Computed values

LDA gives La2GaAlSe6 in C2/m a volume per atom of 23.4 Å3/atom.